[HSE06+D3] TeSe2 in C2, sheet, 1 layer: average nearest-neighbor distance = 2.421 Å, z_max − z_min of the atomic positions = 1.778 Å, unit-cell edge length a = 4.254 Å, lattice constant b = 5.117 Å
[PET-MAD-S 1.6 (machine-learned potential)] NaPdTl2F6 in I4/mmm, #139, (1 0 0) slab, 8.9 Å slab: surface energy σ = 0.42 J/m2
[vdW-DF2] V2WRh in P4/mmm, #123, (1 1 0) slab, 8.6 Å slab: N(E) within ~0.2 eV of E_F = 1.042 states/eV per atom
[GGA-PBEsol] Ba2Au3CuAs4 in C222, #21, point defect P_As (site 3 of 3), substituted fraction x = 1/12: N(E) within ~0.4 eV of E_F = 0.354 states/eV per atom
[mBEEF] Na2ThF6 in P-31m, neutral Na vacancy, 27-atom cell: net spin magnetic moment per cell = 1 μ_B, maximum spin magnetic moment on a single atom = 0.068 μ_B
[HSE06] Nb3Se in Pm-3n: mean atomic volume = 16.5 Å³/atom
[HSEsol+SOC] YRuAl11 in P-1, #2, point defect Vac_Al^0 (next to 12 Al, 1 Ru and 1 Y), 26-atom simulation cell: N(E) within ~0.4 eV of E_F = 0.328 states/eV per atom
[PET-OMat-S (machine-learned potential)] Zr3Ir2RhGa3 in P-62m, #189, (10-10) slab, 18.6 Å slab: surface energy σ = 1.94 J/m2
[HSE06+D3(BJ)] Ta2NiS4 in P-3m1, #164, two-dimensional structure, number of layers: 1: calculated VBM–CBM gap = 0.00 eV
[r²SCAN+SOC] Zr3Ti3Ta2N2 in Fmmm, #69: E_f = -0.75 eV/atom
[GAM] TiCrCo2 in P4/mmm, #123, point defect Co_Ti^0, relative to the pure elements, supercell of 32 atoms (remark: doubtful: it includes the strain energy of another functional's geometry): energy of formation = 1.06 eV
[r²SCAN+SOC] BaSi2 in P6/mmm, K substituting for Ba, 1 in 12: ΔE_sub = 1.47 eV
[r²SCAN] Ba4Ca2SnGeTe8 in C2/m: mean atomic volume = 37.4 Å³/atom
[r²SCAN] ZrCo4Cu in F-43m, #216: N(E) within ~0.4 eV of E_F = 0.915 states/eV per atom, spin polarisation near the Fermi level = -56.62 %, maximum spin magnetic moment on a single atom = 1.696 μ_B
[r²SCAN+SOC] LaAuGaAl2 in Imm2, #44, (1 0 0) slab, 8.6 Å slab: N(E) within ~0.2 eV of E_F = 0.551 states/eV per atom
[HSE06] Ag2SiAs2 in I-42d, #122: electron effective mass = 0.21 m_0